DFT results

Sr on Hf's site next to Ta on Hf's site in monoclinic HfO2 [P21/c] (charge -1) was studied in r2SCAN meta-GGA (remark: such values missed their lab check, which had only other elements), where its initial-state Hf 4f binding-energy shift from the perfect crystal (one atom 3.7 Å from the defect's centre) equals -0.43 eV, its initial-state Hf 4f binding-energy shift from the perfect crystal (one atom 4.5 Å from the defect's centre, the 3rd highest in value of 3 sorts there) equals -0.37 eV, its initial-state Hf 4f binding-energy shift from the perfect crystal (one atom 4.5 Å from the defect's centre, the 2nd highest in value of 3 sorts there) equals -0.23 eV and its initial-state Hf 4f binding-energy shift from the perfect crystal (one atom 4.5 Å from the defect's centre, the highest in value of 3 sorts there) equals -0.07 eV.

Within r2SCAN meta-GGA, the hydrogen–yttrium complex (H$_\text{i}$–Y$_\text{Zr}$) in HZO [Pc] (ferroelectric orthorhombic phase with alternating (001) planes of Hf and Zr, q = -2) (remark: such values missed their lab check, which had only other elements; the frozen core may make Hf's shifts 10 to 20% too large) is found to have an initial-state Hf 4f binding-energy shift from the perfect crystal (one atom 2.6 Å from the defect's centre) of -0.45 eV.